DFT results

Cu7Zn (space group No. 225), neutral Cu vacancy (VCu) (next to 12 Cu), 32-atom cell, Cu-rich
functional: r2SCAN
defect formation enthalpy ΔHf: 1.13 eV

WCo2Ni (space group No. 123), neutral antisite Co on the W sublattice (CoW), 32-atom cell, from the pure elements
functional: r2SCAN
remark: doubtful
defect formation enthalpy ΔHf: -0.68 eV

TiPt4S3Se7 (space group P3m1), neutral Se-on-S antisite (site 3 of 3), 45-atom cell, from the pure elements
functional: MACE-MPA-0 (machine-learned potential)
remark: doubtful: it includes the strain energy of another functional's geometry
defect formation enthalpy ΔHf: -0.12 eV

Ta3S2 (space group I4/mmm), neutral C interstitial, 25-atom cell, from the pure elements
functional: SOGGA
remark: doubtful: it includes the strain energy of another functional's geometry
defect formation enthalpy ΔHf: 1.64 eV

V11Fe (space group C2/m), neutral V vacancy (site 2 of 5), 24-atom cell, Fe-rich
functional: optB88-vdW
remark: doubtful: it includes the strain energy of another functional's geometry
defect formation enthalpy ΔHf: 2.54 eV

GaAl5Sb6 (space group No. 146), neutral antisite Sb on the Ga sublattice (SbGa), 48-atom cell, from the pure elements
functional: r²SCAN+D3(BJ)-ATM+SOC
remark: doubtful: it includes the strain energy of another functional's geometry
defect formation enthalpy ΔHf: 1.82 eV

Ga3Al3PSb5 (space group No. 25), neutral Sb vacancy (VSb) (site 3 of 5), 24-atom cell, from the pure elements
functional: HSE06
remark: doubtful: it includes the strain energy of another functional's geometry
defect formation enthalpy ΔHf: 3.23 eV

SnSi6C (space group No. 1), neutral antisite Si on the C sublattice (SiC), 32-atom cell, from the pure elements
functional: r2SCAN
defect formation enthalpy ΔHf: -0.82 eV

GeSi2 (space group No. 115), neutral antisite Ge on the Si sublattice (GeSi) (site 4 of 5), 48-atom cell, Si-rich
functional: PET-MAD-S 1.6 (machine-learned potential)
defect formation enthalpy ΔHf: -0.02 eV

ordered PbS0.75Se0.25 (space group No. 65), neutral antisite S on the Pb sublattice (SPb) (next to 4 S and 2 Se), 32-atom cell, from the pure elements
functional: revTPSS
remark: doubtful: it includes the strain energy of another functional's geometry
defect formation enthalpy ΔHf: 2.77 eV

Y3Pt2Zn9 (space group C2/m), neutral Zn vacancy (8-fold site), 28-atom cell, from the pure elements
functional: r2SCAN
defect formation enthalpy ΔHf: 1.37 eV

Rh9Co2Zn (space group No. 123), neutral Rh vacancy (VRh) (site 1 of 4), 48-atom cell, from the pure elements
functional: SevenNet-0 (machine-learned potential)
defect formation enthalpy ΔHf: 1.27 eV

Cd8S7Se (space group Pmm2), neutral S vacancy (site 2 of 5), 32-atom cell, from the pure elements
functional: PET-OMat-S (machine-learned potential)
defect formation enthalpy ΔHf: 2.79 eV

SrAuAs (space group No. 194), neutral Sr vacancy (VSr), 24-atom cell, from the pure elements
functional: MS-PBEl
remark: doubtful: it includes the strain energy of another functional's geometry
defect formation enthalpy ΔHf: 3.69 eV

InGa6P7 (space group No. 160), neutral Ga vacancy (VGa) (site 6 of 6), 42-atom cell, from the pure elements
functional: BLYP+D3(BJ)
remark: doubtful: it includes the strain energy of another functional's geometry
defect formation enthalpy ΔHf: 4.34 eV

Pt5NiGe3 (space group No. 8), neutral antisite Pt on the Ge sublattice (PtGe) (next to 1 Ni and 8 Pt), 27-atom cell, from the pure elements
functional: r²SCAN+SOC
remark: doubtful: it includes the strain energy of another functional's geometry
defect formation enthalpy ΔHf: 1.53 eV

TlSbSe2 (space group No. 1), neutral Se vacancy (VSe) (site 3 of 4), 32-atom cell, from the pure elements
functional: SCAN+rVV10
remark: doubtful: it includes the strain energy of another functional's geometry
defect formation enthalpy ΔHf: 1.47 eV

NiAgS4 (space group No. 13), neutral antisite S on the Ni sublattice (SNi), 24-atom cell, from the pure elements
functional: MACE-MPA-0 (machine-learned potential)
defect formation enthalpy ΔHf: 1.57 eV

Sc2IrCrO8 (space group No. 65), neutral O vacancy (VO) (next to 1 Cr and 2 Sc), 24-atom cell, from the pure elements
functional: r2SCAN
defect formation enthalpy ΔHf: 2.19 eV

Mg3Cd3Zn2O8 (space group No. 38), neutral antisite Mg on the Cd sublattice (MgCd) (site 2 of 2), 32-atom cell, from the pure elements
functional: HSE06
remark: doubtful: it includes the strain energy of another functional's geometry
defect formation enthalpy ΔHf: -3.27 eV

Ti2WGe2 (space group No. 127), neutral interstitial H atom (H_i), 30-atom cell, from the pure elements
functional: PBEsol
defect formation enthalpy ΔHf: -0.48 eV

Ca2Pd2Cu (space group No. 71), neutral antisite Pd on the Cu sublattice (PdCu), 30-atom cell, from the pure elements
functional: PBEsol
defect formation enthalpy ΔHf: -0.48 eV

Pb7SSe5Te (space group Cm), neutral Pb vacancy (site 5 of 7), 42-atom cell, from the pure elements
functional: PET-OMat-S (machine-learned potential)
defect formation enthalpy ΔHf: 1.49 eV

Pd12InSb3 (space group P4/mmm), neutral In-on-Pd antisite (site 4 of 5), 32-atom cell, from the pure elements
functional: PBEsol
defect formation enthalpy ΔHf: 0.57 eV

Cd4ZnSeTe4 (space group No. 8), neutral Te vacancy (VTe) (site 3 of 4), 30-atom cell, from the pure elements
functional: LDA
remark: doubtful: it includes the strain energy of another functional's geometry
defect formation enthalpy ΔHf: 3.27 eV

ordered Sn0.375Ge0.4375Si0.1875 (space group No. 6), neutral antisite Sn on the Ge sublattice (SnGe) (site 2 of 7), 32-atom cell, from the pure elements
functional: r2SCAN
defect formation enthalpy ΔHf: -0.07 eV

NbMo2Si6 (space group No. 21), neutral antisite Nb on the Mo sublattice (NbMo), 36-atom cell, from the pure elements
functional: PBEsol
defect formation enthalpy ΔHf: -0.24 eV

In6PSb5 (space group No. 8), neutral antisite P on the Sb sublattice (PSb) (site 2 of 5), 36-atom cell, from the pure elements
functional: PBEsol
defect formation enthalpy ΔHf: 0.01 eV

Ba3Ga2 (space group P4/mbm), neutral H interstitial, 40-atom cell, Ba-rich
functional: r2SCAN
defect formation enthalpy ΔHf: -0.94 eV

ScPt2Zn (space group No. 139), neutral Zn vacancy (VZn), 32-atom cell, from the pure elements
functional: r²SCAN+rVV10
defect formation enthalpy ΔHf: 1.51 eV

Pb5SnSe6 (space group P-3m1), neutral Pb vacancy (site 1 of 3), 36-atom cell, from the pure elements
functional: PBEsol
defect formation enthalpy ΔHf: 1.71 eV

SnGe2C (space group P-6m2), neutral Ge-on-Sn antisite, 32-atom cell, from the pure elements
functional: PBEsol
defect formation enthalpy ΔHf: 0.42 eV